Calculated properties

With transition-state theory on ωB97M-V//r2SCAN+rVV10 with a CCSD(T) cluster correction, we obtain for the ligand transfer F* + AlCl(CH3)2 → Cl* + AlF(CH3)2, which hands Cl to a top Si atom (originally bonded to 3 O and 1 F) on amorphous SiO₂ with 4.1 F/nm² (1.45 nm² slab cell) (remark: r2SCAN+rVV10 missed its lab check on barriers; a higher saddle may lie on the way; one patch of a glass that a learned potential made; the products lie above the transition state) a log10 of the rate in s⁻¹ at which a free site reacts over the barrier with the gas at 1 Torr, 150 °C of -5.5, a log10 of the rate in s⁻¹ at which a free site reacts over the barrier with the gas at 1 Torr, 250 °C of -4.5, a log10 of the rate in s⁻¹ at which a free site reacts over the barrier with the gas at 1 Torr, 350 °C of -3.7, a log10 of the rate constant (s⁻¹) from the adsorbed state at 150 °C of -2.0, a log10 of the rate constant (s⁻¹) from the adsorbed state at 250 °C of 0.7 and a log10 of the rate constant (s⁻¹) from the adsorbed state at 350 °C of 2.5.